Simulation summary

* LiBa<sub>2</sub>AlSi<sub>2</sub> (space group Ibam): r²SCAN Ba 5d projected DOS at the Fermi level (states/eV per Ba atom) 0.081, Al 3p projected DOS at the Fermi level (states/eV per Al atom) 0.008, Si 3p projected DOS at the Fermi level (states/eV per Si atom) 0.13
* Cd(NO<sub>3</sub>)(OH) (space group P2<sub>1</sub>/c): HSE theoretical energy band gap 5.1 eV
* AgMnTeO<sub>6</sub> (space group P-31c): r²SCAN density of states at the Fermi energy 0.29 per eV per atom
* MnNiAl<sub>2</sub> (space group P4/mmm): r²SCAN Mn local moment 3.04 Bohr magnetons, Ni local moment 0.05 Bohr magnetons, Al local moment -0.06 Bohr magnetons
* CsH<sub>2</sub>F (space group Pmmn): HSE theoretical smallest direct gap 6.66 eV, theoretical band-gap energy (incl. SOC) 6.63 eV
* ScPt9Al2 (space group P4/mmm): r²SCAN average QTAIM atomic volume of Sc 9.0 Å^3, average QTAIM atomic volume of Pt 17.9 Å^3, average QTAIM atomic volume of Al 5.2 Å^3
* YCu<sub>4</sub>P<sub>3</sub> (space group P4/mmm): r²SCAN average QTAIM atomic volume of Y 14.6 Å^3, average QTAIM atomic volume of Cu 12.1 Å^3, average QTAIM atomic volume of P 17.7 Å^3
* Y<sub>8</sub>Ge<sub>3</sub>Te<sub>4</sub>Se (space group R-3m): r2SCAN+rVV10 plasma frequency ω<sub>p</sub> 3.35 eV, rms band velocity at the Fermi level 6.76 ×10⁵ m/s, λ × ρ<sub>0</sub> 30.1 ×10⁻¹⁶ Ω m², minimum plasma frequency 3.09 eV, max. plasma freq. 3.48 eV, ρ × λ (best axis) 28.7 ×10⁻¹⁶ Ω m²
* C16H15ClN2O2S (space group P-1): r2SCAN + SOC valence-band spin splitting 0.00 meV, coefficient α of the SOC-induced valence-band spin splitting 0.00 eV Å, conduction-band spin splitting Δ<sub>c</sub> 0.00 meV, conduction band spin splitting parameter α<sub>c</sub> 0.00 eV Å
* GeTaF<sub>7</sub> (space group P2<sub>1</sub>/m): r2SCAN+rVV10 hole density-of-states effective mass 11 mₑ, valence band effective density of states N<sub>v</sub> at 300 K 8.9e+20 cm^-3, VB1–VB2 splitting 0.00 eV
* alpha-Li<sub>2</sub>MnSnS<sub>4</sub>: r²SCAN effective electron mass in the b direction 0.98 mₑ, effective electron mass in the c direction 1.0 mₑ, electron effective mass along a 16 mₑ
* Hf<sub>4</sub>ZnSnC<sub>2</sub> (space group P-6m2): r²SCAN theoretical energy band gap 0.0 eV
* Y<sub>2</sub>NiAuC (space group P4/mmm): r²SCAN (remark: metallic, and in good metals electrons carry most of the heat) κ<sub>e</sub> (Wiedemann–Franz, 300 K) 32 W m⁻¹ K⁻¹, K/μ 2.25, longitudinal sound velocity v<sub>L</sub> 4.81 km s⁻¹, transverse elastic wave velocity v<sub>t</sub> 2.54 km s⁻¹, Debye velocity 2.84 km s⁻¹, T<sub>D</sub> 321 K, minimal lattice thermal conductivity (k<sub>min</sub>) 0.79 W m⁻¹ K⁻¹
* SrNi<sub>2</sub>Ge<sub>2</sub> (space group P4/nmm): r²SCAN average volume per atom 17 Å³/atom
* Np<sub>3</sub>AmO<sub>8</sub> (space group R-3m): HSE theoretical energy band gap 0.0 eV
* Sr<sub>3</sub>WN<sub>3</sub> (space group Cmcm): r²SCAN Sr 4d projected DOS at the Fermi level (states/eV per Sr atom) 0.49, W 5d projected DOS at the Fermi level (states/eV per W atom) 0.48, N 2p projected DOS at the Fermi level (states/eV per N atom) 0.077